La2AsPO8 (I-4), +1% uniaxial strain along [100] | hybrid DFT (HSE06) | unit-cell parameter c 11.83 angstrom | mass per unit volume 5.509 g cm⁻³ | mean distance to the closest neighbouring atom 1.762 angstrom | minimum first-shell coordination distance d_min of P 1.547 angstrom | maximum first-shell bond length around phosphorus 1.548 angstrom | strain averaged over the two transverse directions -0.380 %
Ba3ZnAs2O (P4/mmm), pressure: 1 GPa | PET-MAD-S 1.6 (machine-learned potential) | V/N 32.1 Å³ per atom
RhPt2Cu4Ni (I4/mmm), -1.5% (001) biaxial strain, out-of-plane dimension fixed | PET-OMat-S (machine-learned potential) | elastic strain energy 7.427 meV per atom | ⟨σ_∥⟩ (tension positive) -6.313 GPa
V2Se3 (C2/m), -1.6% uniaxial strain along [010] | rVV10 (remark: doubtful: the average over energy may be far from the value at the Fermi level itself, and can even change the other way) | average DOS within approximately ±0.2 eV of the Fermi level 0.472 states/eV per atom
Y4AuAl3 (Pmm2) | DFT (r2SCAN) | average DOS within approximately ±0.2 eV of the Fermi level 0.785 states/eV per atom
SnMg2F6 (P-62m), -1% uniaxial strain along [0001] | DFT (PBEsol) | lowest q = 0 optical phonon frequency ν_opt (minus sign if imaginary) 31.34 1/cm | average high-frequency dielectric constant 2.595 | mean long-wavelength refractive index 1.611 | refractive index difference n_e − n_o 0.018
Mg2MoInO6 (R3) | PBEsol+U | maximum spin magnetic moment on a single atom 1.056 μ_B
Pb2CdS3 (Amm2) | DFT (PBEsol) (remark: doubtful) | electron band mass 0.51 m_e
IrPt2AgAl4 (Pmmm) | DFT (LDA) | average DOS within approximately ±0.2 eV of the Fermi level 0.366 states/eV per atom
H6VO3F3 (R3m) | DFT (PBEsol) (remark: doubtful: the gap is so narrow that the bands may be inverted) | m_h* (harmonic average over directions) 5.582 m_e
Rh5MgAl4 (P4/mmm) | r2SCAN+SOC | V/N 13.5 Å³ per atom
Nb3MoC2N2 (P3m1) | DFT (r2SCAN) | average DOS within approximately ±0.2 eV of the Fermi level 0.272 states/eV per atom